Calculated properties

Task: estimate the transition-state theory on r²SCAN+rVV10 (no better than guessing on published processes) result for the initial uptake of tricarbonyl(trimethylenemethane)ruthenium after the inhibitor bis(dimethylamino)dimethylsilane (100 Pa; a layer with a one-molecule gap in each cell wherever it stays) on TiN(100) (bare) vs. a-Si3N4 (NH2: 4.3 nm⁻², NH: 4.3 nm⁻²) (precursor at 10 Pa) (remark: this method missed its lab check on sticking probabilities; first steps on ideal surfaces, not a film's selectivity; one patch of a glass that a learned potential made; the limits are for a further step that takes 1 s or no time; the slab has a lower form; this approach missed its lab check on selectivity).
Answer: lower limit of the base-10 logarithm of the rate of uptake on TiN(100) relative to that on Si3N4 at 350 °C 2.3 and upper-bound log10 uptake-rate ratio TiN(100)/Si3N4 at 350 °C 12.1